{"compound": "RhAu4Zn5", "space_group": "P4/mmm", "method": "r²SCAN", "calculated band gap including spin-orbit coupling [eV]": 0.00}